N dangling bond (backed by two Ga and one Al) with added H near the interface of SiO2 on the polar faces of Al0.25Ga0.75N, 1.1 Å into the Al₀.₂₅Ga₀.₇₅N from its (0001̄) nitrogen-face interface with SiO₂ (interface 2); r2SCAN (remark: one site in one model; a lower structure may be missing; not checked against measurements); binding energy (positive if bound) relative to interstitial H 4.8 Å into the Al0.25Ga0.75N (Fermi level at the VBM of Al0.25Ga0.75N) 2.10 eV; binding energy (positive if bound) relative to interstitial H 4.8 Å into the Al0.25Ga0.75N (Fermi level at mid-gap of Al0.25Ga0.75N) 3.34 eV; binding energy (positive if bound) relative to interstitial H 4.8 Å into the Al0.25Ga0.75N (Fermi level at the CBM of Al0.25Ga0.75N) 2.23 eV